{"compound": "a free-standing (101) film of 6 cation layers cut from tetragonal (P42/nmc) HfO2", "system": "indexed on a 3.6 × 3.6 × 5.2 Å cell, 1×2 cell, bare, doped with 2 Al for Hf and 1 O vacancy per 89 Å² cell, dopants in the second cation layer", "method": "LDA on r2SCAN+rVV10 geometries", "remark": "not checked against measurements; the doped film is only metastable", "solution energy (taking up corundum and giving off monoclinic HfO2) [eV per Al]": 0.445, "change on doping in the vacuum-level step (face near the dopants minus far face) [eV]": -0.73}
{"compound": "slab model of the orthorhombic Pca21 ZrO2 (100) surface (free-standing, 6 cation layers)", "system": "polar axis c, 1×2 cell, bare, doped with 2 Al for Zr and 1 O vacancy per 51 Å² cell, dopants in the middle layers", "method": "PBEsol on r2SCAN+rVV10 geometries", "remark": "not checked against measurements; includes the doped film's leaving its phase", "solution energy (taking up corundum and giving off monoclinic ZrO2) [eV per Al]": 0.645, "magnitude of the change on doping in the vacuum-level step [eV]": 0.22}